Computed values

Q: What does HSE06 on r2SCAN+rVV10 geometries give for anatase-phase TiO<sub>2</sub> with 1 Ti replaced by Nd and 1 O replaced by F in a cell of 16 formula units (lowest arrangement found, stress-free, space group P1) (remark: not checked against measurements; 4f levels left out)?
A: The computed bandgap is 3.68 eV.

Task: estimate the ωB97M-V//r2SCAN+rVV10 result for the reaction InMe3 → InMe2* + Me* (dissociative adsorption) on GaAs(110) clean surface (1.35 nm² cell) (remark: not checked against measurements).
Answer: E<sub>ads</sub> of the unreacted molecule (negative = bound) -1.10 eV and E<sub>rxn</sub> (product vs. separated reactants) -1.85 eV

Task: estimate the ωB97X-D3(BJ) result for gaseous In(CH3O)2F.
Answer: molecular dipole moment 0.17 D

Q: What does optB88-vdW on rev-vdW-DF2 geometries give for an ordered monolayer of the amine C10H6F17N (R-NH2 → RNH2*, R = 1H,1H,2H,2H-perfluorodecyl) on bare tetragonal SrTiO3(001), TiO2-ended (remark: this kind of calculation missed its lab check)?
A: The surface density that minimises the energy per adsorbed molecule (1.65, 2.2 and 3.3 compared) is 1.65 molecules/nm².

Task: estimate the r2SCAN meta-GGA result for an H on metal at an O vacancy holding one H (charge -1; with two electrons trapped on metals) in indium gallium oxide (amorphous, 1 In per 1 Ga) (remark: such values missed their lab check, which had only other elements; a learned potential made the glass; some sites may ionize in a larger cell; some sites aren't minima in HSE06; some sites include a lasting rearrangement of the glass; most sites are probably less stable than at charge +1).
Answer: size of the quadrupole coupling C_Q of ²H, mean over the 7 sites where it's bonded to 2 In 0.054 MHz and ²H NQCC magnitude abs(C_Q), averaged over the 15 sites where it is bonded to 1 In and 1 Ga 0.074 MHz

Task: estimate the HSE06 hybrid DFT result for Ti migration by the interstitial mechanism in α-quartz GeO2 (space group P3121) (path: the lowest for long-range travel along one line, charge +4) (remark: a rival form or path lies close; not checked against measurements).
Answer: migration volume ΔV<sub>m</sub> = ∂E<sub>m</sub>/∂P 4.2 Å³, rate of change of the diffusion barrier with equibiaxial tensile strain in the (001) plane -16 meV/%, lower limit over orientations of the slope of hopping barrier versus tensile strain, uniaxial loading along [100] -54 meV/% and maximum strain derivative of the migration barrier over orientations, uniaxial stress along [100] (tensile strain positive) 23 meV/%

Q: What does LAK on r2SCAN geometries give for a Zn atom (bonded to 5 O; 3.18 Å from the defect) at an O vacancy holding two H (charge +2; as one H on metal and a hydroxyl; the missing O was bonded to 2 In and 2 Zn; nearest metals Zn at 1.9 Å, In at 2.4 Å, Zn at 2.7 Å, In at 2.7 Å and Zn at 3.1 Å) in amorphous In-Zn oxide (In:Zn = 1:2) (remark: such values missed their lab check; a learned potential made the glass)?
A: The C_Q (e²qQ/h) of ⁶⁷Zn is -21.2 MHz.

Q: What does LAK + Landauer transport give for the bcc W(110) / about 5 Å of melt-quenched TiN / bcc W(110) junction (the lowest in energy of 3 small samples, listed from the bottom up, close-packed rows parallel) (remark: the same calculation in r2SCAN missed its lab check on sharp joins of pure metals; a learned potential made the glass; the film has reacted with the leads)?
A: The specific resistance is 3.88 fΩ m², the mean electron reflectance is 73.1 % and the Landauer conductance per unit area is 0.1885 ×10¹⁵ S/m².

Task: estimate the HSE06 hybrid DFT result for a Si vacancy near the nitrided SiO<sub>2</sub>/4H-SiC interfaces on both polar faces (5.8 Å into the 4H-SiC from interface 1, the Si face, (0001), of 4H-SiC against nitrided SiO2, at a site bonded to 4 C) (remark: one site in one model; the defect moves or rebonds away from this site; this method missed its lab check; includes rebonding).
Answer: optical transition level for charge 0 → -1 above E<sub>V</sub> of 4H-SiC 2.99 eV, Franck-Condon relaxation energy in charge state -1 after the vertical transition from 0 0.89 eV, optical transition level for charge -1 → 0 above E<sub>V</sub> of 4H-SiC 1.21 eV, Franck-Condon relaxation energy in charge state 0 after the vertical transition from -1 0.88 eV and configuration coordinate displacement ΔQ for the 0/-1 transition 10.9 amu^½ Å

Task: estimate the HSE06 hybrid DFT result for the P<sub>Si</sub>-V<sub>O</sub> complex in hafnon (hafnium silicate) (charge 0, spin 1/2, about Cs symmetry, nucleus: O with 1 Si at 1.63 Å and 2 Hf at 2.13 to 2.26 Å, 5.68 Å from the atom with the most spin) (remark: this charge is never the stable one).
Answer: ¹⁷O HFC principal value A<sub>ii</sub> (lowest in magnitude) -18.6 MHz, principal component of A(¹⁷O) with the second-largest magnitude -18.8 MHz, ¹⁷O A-tensor eigenvalue of largest magnitude -21.4 MHz and core-polarization contribution to the ¹⁷O isotropic hyperfine coupling constant 0.20 MHz

Q: What does HSE06 on r2SCAN+rVV10 geometries give for polar orthorhombic Hf<sub>0.5</sub>Zr<sub>0.5</sub>O<sub>2</sub> (space group Pca2_1) with 3.12% of the cations replaced by Ca and 3.12% by W (stress-free, one quasi-random Hf15Zr15CaWO64 cell) (remark: not checked against measurements)?
A: The computed bandgap (counting any defect levels) is 3.90 eV.

Q: What does HSE06 hybrid DFT give for O_i in the interfacial region of HfSiO<sub>4</sub> on Si(001) (0.5 Å into the Si from interface 2, the lower (001) face of Si against HfSiO4, bonded to 3 Si at charge +2, bonded to 2 Si at charge -2) (remark: one site in one model; shallow levels aren't counted)?
A: The thermodynamically stable charge state across the entire band gap of Si is 0.00 e.

Q: What does LAK ΔSCF on r2SCAN geometries give for a random atom in amorphous In-Ga-Zn oxide (In:Ga:Zn = 2:1:1) (defect-free) (remark: not checked against measurements; a learned potential made the glass)?
A: The In 3d core-level shift (CLS) averaged over 16 sites and referenced to the mean In binding energy in the defect-free film is -0.04 eV, the lowest In 3d core-level shift among 16 sites, relative to the mean In 3d binding energy of the defect-free film is -0.61 eV, the ΔBE(In 3d) relative to the In mean in the defect-free film (max of 16 sites) is 0.73 eV, the In 3d XPS BE shift variability between sites (1 SD, n = 16) is 0.31 eV, the In 3d ⟨ΔE<sub>b</sub>⟩ over the 7 sites with bonds to 5 O (zero at the mean In binding energy of the film without defects) is 0.07 eV and the In 3d ⟨ΔE<sub>b</sub>⟩ over the 9 sites with bonds to 6 O (zero at the mean In binding energy of the film without defects) is -0.13 eV.

Q: What does DD-PBE0 on HSE06 geometries give for the Ru<sub>Si</sub> defect in 3C-silicon carbide (space group F-43m) (3C polytype, charge +1, spin 1/2, about D2d symmetry, nucleus: Ru with 4 C at 1.96 Å, part of the defect and with the most spin)?
A: The Voronoi atomic spin population ρ is 0.674 electrons.

Q: What does r2SCAN meta-GGA give for the Be<sub>N</sub> defect in Ta<sub>5</sub>N<sub>6</sub> (space group P6<sub>3</sub>/mcm)?
A: The q<sub>Bader</sub>(Be) is 1.19 e, the Be magnetic moment is 0 Bohr magnetons, the Ω<sub>rel</sub> is 0.4 Å³ and the d<sub>min</sub>(Be-N) is 1.80 Å.

Q: What does HSE06 hybrid DFT give for the Ru<sub>Zr</sub> defect in monoclinic zirconia (charge +2, spin 1, about C1 symmetry, nucleus: O with 1 Ru at 1.90 Å and 2 Zr at 2.21 to 2.22 Å, 1.9 Å from the atom with the most spin) (remark: the ground state is unsure)?
A: The PAW-sphere p spin population of the atom is 0.171 electrons.

Q: What does r2SCAN ΔSCF on HSE06 geometries give for an O atom (bonded to 2 Si at 1.62 Å with an angle of 124°; 3.3 Å from the defect's centre; 5.0 Å into the amorphous SiO2 from the other interface) at an O vacancy (charge 0; 5.2 Å into the amorphous SiO2 from the interface) in a stack of SiO2 on Si(001) (model 2) (remark: atoms' shifts narrowly missed their lab check; one small model of the interface)?
A: The O 1s chemical shift from the average binding energy in the bulk-like region of the amorphous SiO<sub>2</sub> in the absence of the defect is 0.01 eV.

Q: What does r2SCAN+rVV10 give for the reaction B-N + CH3OH → B-OCH3 + H-N of one molecule with one B-N bond in a-SiBCN containing 8 at.% H (Si<sub>28</sub>B<sub>24</sub>N<sub>54</sub>C<sub>8</sub>H<sub>10</sub> cell) (at one 1.43 Å bond picked as typical, with the attacked B bonded to 2 N and 1 C, and the leaving N to 2 B and 1 Si at angles of 107° and 120° to the bond) (remark: not checked against measurements; the glass is a bond-switching model; this glass's gap and easiest reactions may be those of defects)?
A: The energy of the pre-reaction complex relative to the gas-phase molecule and the bare glass is -0.95 eV.

Task: estimate the LAK with a full core hole on r2SCAN geometries result for a hydroxyl's O at interstitial H (charge +1) in indium gallium oxide (amorphous, 2 In per 1 Ga) (remark: such values missed their lab check; a learned potential made the glass; some sites include a lasting rearrangement of the glass).
Answer: onset energy E<sub>onset</sub> of the O K absorption edge at 0.25 Mb (average of 33 site values, 1 eV broadening, calibrated against the measured ZnO peak) 533.49 eV, lowest O K-edge XAS onset energy among 33 sites (at a cross section of 0.25 Mb, broadened by 1 eV, aligned to the experimental ZnO peak) 532.62 eV, highest site-resolved O K-edge NEXAFS onset (33 sites, threshold of 0.25 Mb, spectra broadened by 1 eV and calibrated to the experimental peak of ZnO) 534.48 eV, 1σ dispersion in the onset position of the oxygen K absorption edge over 33 sites 0.43 eV, O K-edge XAS onset energy averaged over the 7 sites coordinated by 2 In (at a cross section of 0.25 Mb, broadened by 1 eV, aligned to the experimental ZnO peak) 532.99 eV and site-averaged oxygen K-edge X-ray absorption onset for the 4 atoms bound to 2 indium and 1 gallium (taken at 0.25 Mb after 1 eV broadening and calibration to the experimental peak of ZnO) 533.50 eV

Task: estimate the r2SCAN+rVV10 result for a surface Si atom (bonded to 2 Si and 3 Ti, and to S of the adsorbate; 0.1 Å below the adsorbate-free surface's top heavy atom) beside reacted SOCl2 (split into S (on Si and Ti), O (on Si and Ti) and 2 × Cl (on Ti)) on clean C54-TiSi<sub>2</sub>(001) (coverage 0.64 per nm²) (remark: the thin slab distorts; the surface is metastable, as it has a lower form; other products may be lower).
Answer: minimum Si–Si bond length 2.41 Å, maximum Si–Si bond length 2.47 Å, d<sub>min</sub>(Si–Ti) 2.56 Å, longest Si–Ti bond length 2.63 Å and Si–S bond length to the adsorbate 2.25 Å

Task: estimate the LAK on r2SCAN geometries result for a Ga atom (neighbours O at 1.90, 1.98, 2.04 and 2.04 Å; H at 1.57 Å; nearest metal Ga at 3.12 Å; 1.57 Å from the defect) at an O vacancy holding two H (charge 0; as two H on metals; the missing O was bonded to 1 In and 2 Ga; nearest metals Ga at 2.0 Å, Ga at 2.2 Å, In at 2.3 Å, Ga at 2.8 Å and Ga at 3.5 Å) in indium gallium oxide (amorphous, 1 In per 2 Ga) (remark: such values missed their lab check; a learned potential made the glass).
Answer: ⁷¹Ga quadrupole coupling C_Q (eQV_zz/h) -21.1 MHz and EFG asymmetry parameter η 0.39

Q: What does rev-vdW-DF2 give for NiCp(NO) adsorbed on Ni/Si-terminated NiSi(111) precovered with 2.6 H per nm² (1.16 nm² cell) (remark: this method missed its lab check on clean surfaces)?
A: The E<sub>ad</sub> (negative = bound) is -2.27 eV and the change in adsorbate binding energy from the clean surface (positive = weakened, negative = strengthened) is 0.49 eV.

Task: estimate the ωB97X-D3(BJ) result for gaseous RuH2(C2H5)I(PF3)3 (remark: a species has a lower, rearranged form).
Answer: molecular dipole moment 2.67 D

Q: What does HSE06 ΔSCF give for an O atom (bonded to 1 Si at 1.63 Å and 1 Hf at 1.96 Å with an angle of 128°; 4.2 Å from the defect's centre; 2.0 Å into the amorphous SiO2 from the SiO2/HfO2 interface nearest the channel's upper face) at a Si dangling bond (backed by two Si and one Ge) with added Cl (charge 0; 0.5 Å into the amorphous SiO2 from the Si0.75Ge0.25/SiO2 interface at the channel's upper face) in a stack of HfO<sub>2</sub>/SiO<sub>2</sub> on strained Si<sub>0.75</sub>Ge<sub>0.25</sub>(001) with the in-plane lattice constant of Si (remark: atoms' shifts narrowly missed their lab check; one small model of the interface; the alloy is an ordered stand-in)?
A: The O 1s core-level shift (CLS) referenced to the same atom in the defect-free cell is -0.11 eV.

Task: estimate the r2SCAN+rVV10 on r2SCAN geometries result for cleavage through a sheet of interstitial H in the (111) plane of Rh (space group Fm-3m) (5.33 H per nm² or 1 per 3 primitive cells of the plane, neutral cell, cut between atomic planes 2.19 Å apart) (remark: not checked against measurements; r2SCAN probably overstates the clean faces' magnetism).
Answer: change in rigid work of separation per H atom relative to the pure crystal -0.75 eV, maximum traction under rigid separation (estimated at the r2SCAN peak-traction opening) 33.4 GPa and relative change in maximum cleavage stress with respect to the pristine crystal, estimated at the separation where the r²SCAN traction peaks -10.2 %

Task: estimate the TASK result for a Si dangling bond (backed by three O) with added O near the interface of SiO2 on Si0.75Ge0.25(110) strained to Si (4.3 Å into the amorphous SiO2 from interface 2) (remark: one site in one model; one charge is only metastable; a lower structure may be missing; the same calculation in HSE06 missed its lab check).
Answer: defect transition level (0/-1) above E<sub>V</sub> of Si<sub>0.75</sub>Ge<sub>0.25</sub> -0.64 eV

Q: What does HSE06 hybrid DFT give for an O atom (bonded to 2 In at 2.07 to 2.11 Å and 1 W at 2.22 Å; bonded to the added W; 6.0 Å into the amorphous InGaZnO4 from the other interface) at W on Ga's site with added H (charge +4; 6.8 Å into the amorphous InGaZnO4 from the interface) in a stack of amorphous SiO<sub>2</sub> on an amorphous InGaZnO<sub>4</sub> substrate (remark: one small model of the interface; includes a wider rearrangement of the stack; an unsure alignment)?
A: The O IAO charge (ground state) is -0.89 e.

Q: What does DD-r2SCAN give for the Au<sub>In</sub> defect in c-indium oxide (on the In site with 6 O neighbours at a mean 2.18 Å, net spin 0 μB at charge +2 and 1 μB at charge +1) (remark: one charge is never the lowest (negative U))?
A: The double donor level (2+/+) above E<sub>v</sub> is 1.79 eV and the double donor level (2+/+) below E<sub>c</sub> is 1.73 eV.

Q: What does r2SCAN+rVV10 give for the band of the rock of CH2 bonded to N and Ru (mixed with the twist of CH2 bonded to N and Ru; one mode per cell) at the reacting site after the step NMe2* → MeN=CH2* + H* (earlier: NMe2 is adsorbed alone) on bare Ru(0001) surface (1.0 nm² cell) (remark: the product may have lower forms)?
A: The fraction of the band's vibrational character from the assigned motion is 65 %.

Task: estimate the ωB97X-D3(BJ) result for the gas-phase protolysis InF3 + CH3C(O)OH → In(CH3C(O)O)F2 + HF.
Answer: length of the new indium–oxygen bond in the first reaction product 2.15 Å, In–O Mayer bond order in the first product (new bond) 1.04, In Hirshfeld charge (first product) 0.88 e, H-F bond length in the second product (bond formed by the reaction) 0.93 Å and MBO(H–F) for the new bond in the second product 0.97

Task: estimate the r2SCAN on r2SCAN+rVV10 geometries result for a surface Mo atom (bonded to 2 O and 10 Mo, and to O of the adsorbate; 1.1 Å below the adsorbate-free surface's top heavy atom) beside the adsorbed product of the step MoO2Cl2 → MoO2Cl* + Cl* on O-covered Mo(110) (0.50 ML, threefold sites, 2×1) (coverage 0.89 per nm²) (remark: the product may have lower forms).
Answer: ground-state partial charge on Mo from Bader analysis 0.73 e and final-state partial charge on Mo from Bader analysis, including the charge of the core hole 0.28 e

Q: What does ωB97X-D3(BJ) give for gaseous MoH(OSi(NH2)3)F4?
A: The molecular dipole moment is 6.17 D.